amorphous InGaZnO4 (cooled at 270 K/ps), O atom (bonded to 1 In and 3 Zn; 3.93 Å from the defect) at an O vacancy (charge 0; the missing O was bonded to 2 In, 1 Ga and 1 Zn; nearest metals Zn at 1.8 Å, In at 1.9 Å, In at 2.7 Å, Ga at 3.3 Å and Ga at 3.5 Å)
functional: r2SCAN meta-GGA
remark: such values missed their lab check; a learned potential made the glass; includes a lasting rearrangement of the glass
nuclear quadrupole coupling constant C_Q of ¹⁷O: -2.60 MHz
electric field gradient asymmetry parameter: 0.64